Q: What does r²SCAN give for monoclinic LiVO2F2 (P21/c)?
A: The electron effective mass m* is 4.10 m_e.

Task: estimate the r²SCAN result for KLi2AsO4 (I-42m).
Answer: electron effective mass m* 0.55 m_e

Q: What does r2SCAN+rVV10 give for rhombohedral Li3Pm3ZrSe8 (R-3m)?
A: The electron effective mass m* is 0.56 m_e.

Task: estimate the r2SCAN+rVV10 result for triclinic Hg2CdF8 (P-1).
Answer: electron effective mass m* 3.90 m_e

Q: What does r²SCAN give for Na2Pb3HfS6 (C2/m)?
A: The electron effective mass m* is 0.74 m_e.

Task: estimate the r2SCAN+rVV10 result for monoclinic AgBeCl3 (P21/c).
Answer: electron effective mass m* 0.50 m_e

Q: What does r2SCAN+rVV10 give for monoclinic AsP3 (Pm)?
A: The electron effective mass m* is 0.15 m_e.

Q: What does r2SCAN+rVV10 give for triclinic C12H12Cl4N2Pd (P-1)?
A: The electron effective mass m* is 1.10 m_e.